Relaxed structures from a DFT study of MgZnO2 (Pmc21) with Zr on 12.5% of the Zn sites (2.6×10²¹ cm⁻³); ordered alloy, periodic array of neutral dopants, at the undoped r2SCAN lattice

They can include metastable forms, forms that only their symmetry keeps from distorting, and reference structures, such as a clean host or a free molecule. Many lattices were held, and may come from another functional.

A doped cell (8 Mg, 16 O, 7 Zn and 1 Zr atoms), relaxed in r2SCAN on the undoped crystal's lattice:
32
Lattice="0 -5.614 5.1527 0 5.614 5.1527 -6.5291 0 -5.1527" pbc="T T T"
O -4.897 -0.673 -1.589
O -4.897 1.715 -0.203
Mg -3.199 0.746 -0.14
Zn -4.897 -1.782 0.074
O -1.695 1.79 0.517
Zn -4.897 3.483 0.632
O -6.504 4.672 0.573
O -4.897 -3.748 0.684
O -3.179 -1.004 0.696
Zn -1.38 -3.681 2.481
Mg -0.003 -0.978 2.55
Zn -1.884 1.933 2.481
Mg -3.262 4.636 2.55
Mg -3.248 -0.956 2.649
Zn -4.897 2.015 2.617
Zr -4.897 -3.895 2.827
O -3.002 -4.64 2.991
O -4.897 -1.929 2.996
O -0.262 0.974 2.991
O -1.599 -1.86 3.184
O -6.43 0.898 3.227
O -3.364 0.898 3.227
O -1.666 3.754 3.184
Mg -0.065 0.746 5.012
Mg 0 -4.681 5.177
Zn -1.682 -1.937 5.159
Mg -3.265 0.933 5.177
Zn -1.582 3.677 5.159
O -3.29 -0.942 5.726
O -1.57 1.79 5.67
O -0.085 -1.004 5.849
Mg -0.017 -0.956 7.801
